Within transition-state theory on HSE06-D3(BJ)//r2SCAN+rVV10, the reaction O-H* + Ru(tmm)(CO)3 → O-Ru(CO)3(tmm·H)* (Ru(tmm)(CO)3 = tricarbonyl(trimethylenemethane)ruthenium) on amorphous HfO2 with 6.7 OH/nm² (1.19 nm² cell, gas at 10 Pa) (remark: r2SCAN+rVV10 missed its lab check on sticking probabilities; one patch of a glass that a learned potential made; the product can fall back, so it assumes a further step that takes 1 s) is found to have a log10 of the net turnover frequency in s⁻¹ at 150 °C, neglecting competing reactions of -8.7, a log10 of the net turnover frequency in s⁻¹ at 250 °C, neglecting competing reactions of -9.8, a log10 of the net turnover frequency in s⁻¹ at 350 °C, neglecting competing reactions of -10.5 and a log10 of the net turnover frequency in s⁻¹ at 450 °C, neglecting competing reactions of -11.1. The reaction O-[C4H12NSi]* + HfCp2Cl2 → O-Hf(C5H5)2Cl* + [C4H12NSi]Cl (HfCp2Cl2 = dichlorobis(cyclopentadienyl)hafnium) at a full inhibitor layer of bis(dimethylamino)dimethylsilane (bound by SiMe2(NMe2)2 + H* → SiC4H12N* + C2H7N; 2.1 per nm²) on amorphous SiO2 with 4.1 OH per nm² (1.45 nm² cell, gas at 10 Pa) was studied in transition-state theory on optB88-vdW//r2SCAN+rVV10 (remark: not checked against measurements; a higher saddle may lie on the way; one patch of a glass that a learned potential made; the slab has a lower form; with estimated vibrations), where its log10 of the net turnover frequency in s⁻¹ at 150 °C, neglecting competing reactions equals -27.3, its log10 of the net turnover frequency in s⁻¹ at 250 °C, neglecting competing reactions equals -22.7 and its log10 of the net turnover frequency in s⁻¹ at 350 °C, neglecting competing reactions equals -19.5. The reaction MoCl5 → MoCl4* + Cl* at a full inhibitor layer of phenol (bound by phenol → C6H5O* + ½ H2; 2.6 per nm²) on bare Mo(110) (1.54 nm² cell, gas at 10 Pa) was studied in transition-state theory on r2SCAN+rVV10 (remark: not checked against measurements; each molecule is taken to wait as the bound ion; the adsorbed precursor is ionized, so this holds only at about one per cell; the product can fall back, so it assumes a further step that takes 1 s; with estimated vibrations), where its log10 of the net turnover frequency in s⁻¹ at 250 °C, neglecting competing reactions equals -5.0, its log10 of the net turnover frequency in s⁻¹ at 400 °C, neglecting competing reactions equals -5.6 and its log10 of the net turnover frequency in s⁻¹ at 550 °C, neglecting competing reactions equals -7.1. Within transition-state theory on rev-vdW-DF2//r2SCAN+rVV10, the reaction [C5HF6O2]* + Mo(CO)6 → [C5HF6O2]Mo(CO)5* + CO at a full inhibitor layer of hexafluoroacetylacetone (enol) (bound by Hhfac + OH* → C5HO2F6* + H2O; 2.7 per nm²) on amorphous Al2O3 with 7.2 OH/nm² (1.11 nm² cell, gas at 10 Pa) (remark: not checked against measurements; from a constrained structure, not a true saddle; one patch of a glass that a learned potential made; the slab has a lower form; with estimated vibrations) is found to have a log10 of the net turnover frequency in s⁻¹ at 150 °C, neglecting competing reactions of -19.4, a log10 of the net turnover frequency in s⁻¹ at 250 °C, neglecting competing reactions of -15.7 and a log10 of the net turnover frequency in s⁻¹ at 350 °C, neglecting competing reactions of -13.2. Within transition-state theory on optB88-vdW//r2SCAN+rVV10, the reaction [C2F3O2]* + MoCl5 → Cl* + [C2F3O2]MoCl4 at a full inhibitor layer of CF3COOH (bound by CF3COOH + NH2* → C2O2F3* + NH3; 3.4 per nm²) on amorphous Si3N4 surface with 4.3 NH2 nm⁻² and 4.3 NH nm⁻² (1.16 nm² cell, gas at 10 Pa) (remark: not checked against measurements; its edge-sharing tetrahedra may be unusually reactive; one patch of a glass that a learned potential made; the slab has a lower form; with estimated vibrations) is found to have a log10 of the net turnover frequency in s⁻¹ at 250 °C, neglecting competing reactions of -13.7, a log10 of the net turnover frequency in s⁻¹ at 400 °C, neglecting competing reactions of -11.1 and a log10 of the net turnover frequency in s⁻¹ at 550 °C, neglecting competing reactions of -9.4. Within transition-state theory on rev-vdW-DF2//r2SCAN+rVV10, the reaction Hf(OtBu)4 → Hf(OtBu)3* + OtBu* (Hf(OtBu)4 = tetrakis(tert-butoxo)hafnium) at a full inhibitor layer of trimethoxy(propyl)silane (bound by Si(nPr)(OMe)3 → SiC6H15O3* + ½ H2; 1.9 per nm²) on bare Ru(0001) (1.57 nm² cell, gas at 10 Pa) (remark: not checked against measurements; from a constrained structure, not a true saddle; the final products' energy is unknown; the inhibitors move aside, over an unknown barrier; with estimated vibrations) is found to have a log10 of the net turnover frequency in s⁻¹ at 150 °C, neglecting competing reactions of -42.9, a log10 of the net turnover frequency in s⁻¹ at 250 °C, neglecting competing reactions of -35.7 and a log10 of the net turnover frequency in s⁻¹ at 350 °C, neglecting competing reactions of -30.8. The reaction [S]* + Si2Cl6 → Cl* + [S]Si(SiCl3)Cl2* at a full inhibitor layer of butanethiol (bound by BuSH → C4H9* + S* + ½ H2; 2.7 per nm²) on W (110), bare (1.48 nm² cell, gas at 10 Pa) was studied in transition-state theory on r2SCAN+rVV10 (remark: not checked against measurements; an unconfirmed saddle; the product can fall back, so it assumes a further step that takes 1 s; the separated products may be too high; with estimated vibrations), where its log10 of the net turnover frequency in s⁻¹ at 250 °C, neglecting competing reactions equals -14.6, its log10 of the net turnover frequency in s⁻¹ at 400 °C, neglecting competing reactions equals -14.6 and its log10 of the net turnover frequency in s⁻¹ at 550 °C, neglecting competing reactions equals -14.5. The reaction [C2H3O2]* + Zr(NMe2)4 → NMe2* + [C2H3O2]Zr(NMe2)3* (Zr(NMe2)4 = tetrakis(dimethylamido)zirconium) at a full inhibitor layer of acetic acid (bound by AcOH + OH* → C2H3O2* + H2O; 4.5 per nm²), less one molecule per cell, on hydroxylated ZrO2(-111) in the monoclinic phase, with 4.5 bridging OH/nm² (1.33 nm² cell, gas at 10 Pa) was studied in transition-state theory on HSE06-D3(BJ)//r2SCAN+rVV10 (remark: not checked against measurements; from a constrained structure, not a true saddle; in the adsorbed product the ligand only bridges to the surface; the constraint may raise the top; the product can fall back, so it assumes a further step that takes 1 s; with estimated vibrations), where its log10 of the net turnover frequency in s⁻¹ at 150 °C, neglecting competing reactions equals -13.9, its log10 of the net turnover frequency in s⁻¹ at 250 °C, neglecting competing reactions equals -15.3 and its log10 of the net turnover frequency in s⁻¹ at 350 °C, neglecting competing reactions equals -16.3.